GFN1-xTB (tight binding) gives WMoS₂Se₂ [P3̄m1, trigonal] (uniaxial ε_[11̄00] = +1%, ε⊥ = 0) (remark: doubtful: it relaxed to a cell whose proportions differ from the given one's by over 8%) an effective mass of electrons of 0.62 mₑ.
PET-OMAD-S (machine-learned potential) gives Ti₂HfCN₂ [P3m1, trigonal] an average volume per atom of 10 Å³ per atom.
SevenNet-l3i5 (machine-learned potential) gives ordered CdSe₀.₅Te₀.₅ [P3m1, trigonal] a C44 of 10.65 GPa, an isotropic Poisson ratio (VRH) of 0.354, a longitudinal sound velocity vl (polycrystalline) of 3.134 km/s, a transverse elastic wave velocity in the polycrystal of 1.490 km/s and a θD^el of 155.2 K.
DFT-LDA predicts that ordered CdS₀.₈Se₀.₂ [I4/mmm, tetragonal] has a lattice parameter along the a axis of 3.823 Å, a unit cell dimension c of 27.02 Å, a calculated density of 6.470 g/cm^3 and an average nearest-neighbor distance of 2.663 Å.